Task: estimate the rev-vdW-DF2 result for monoclinic InSe in C2/m, No. 12 (remark: doubtful: it includes the strain energy of another functional's geometry).
Answer: formation enthalpy -0.48 eV/atom
Experimentally, InSe (phase not stated) has a formation enthalpy of -118 kJ/mol (powder, 298.15 K, uncertainty 13 kJ/mol, auxiliary data not documented, oxygen combustion calorimetry).

Task: estimate the revPBE result for a neutral carbon self-interstitial (C_{i}) in CTa in P6_3mc, No. 186 (supercell size: 36 atoms, chemical potential limit: Ta-rich) (remark: doubtful: it includes the strain energy of another functional's geometry).
Answer: energy of formation 1.94 eV

Q: What does PBE give for Ta2VC3 in I4/mmm?
A: The N(E) within ~0.4 eV of EF is 0.416 states/eV per atom.

Task: estimate the PBE+D3(BJ) result for Pt3S2Se6Sn in P2/m, No. 10.
Answer: lattice parameter a 5.165 Å, b-axis length 3.732 Å, length of lattice vector c 12.93 Å, density 8.273 g/cm³, mean nearest-neighbour (NN) spacing 2.487 Å and cell angle beta (conventional cell) 90.53 deg

Q: What does r2SCAN give for AlAs3Ga2 in Imm2, No. 44?
A: The cell volume per atom is 22.8 Å3/atom.

Q: What does SevenNet-l3i5 (machine-learned potential) give for the (110) Au2CsNa surface in P4/mmm, No. 123 (5.6 Å thick film)?
A: The surface formation energy is 0.12 J m⁻².

Task: estimate the r2SCAN+rVV10 result for 4H-CdI2 in P6_3mc, No. 186 (remark: doubtful: it includes the strain energy of another functional's geometry).
Answer: formation enthalpy -0.96 eV/atom
As measured, CdI2 (CdI2 type, P-3m1) has a formation enthalpy of -204 kJ/mol.

Q: What does PBE+D3(BJ) give for a neutral arsenic-site vacancy (VAs) (next to 3 Al and 1 In) in AlAs3GaIn in P3m1, No. 156 (24-atom cell, chemical potentials of the pure elements) (remark: doubtful: it includes the strain energy of another functional's geometry)?
A: The energy of formation is 3.23 eV.